The (001) surface plane of galena (PbS) (space group Fm-3m) (5.9 Å thick) was studied in MACE-MPA-0 (machine-learned potential), where its surface energy equals 0.10 J/m².